Calculated properties

| Crystal | Symmetry | Functional | ε″ (interband, 0.5 eV) | ε″ (interband, 0.75 eV) | ε″ (interband, 1 eV) | ε″ (interband, 1.25 eV) | ε″ (interband, 1.5 eV) | ε″ (interband, 2 eV) |
|---|---|---|---|---|---|---|---|---|
| Au2ZnGa | P4/mmm | r²SCAN | 99 | 68 | 65 | 34 | 23 | 17 |